* Bi$_{2}$MgO$_{4}$ in P4$_{2}$/mbc: r2SCAN cell volume per atom 16.1 Å^3/atom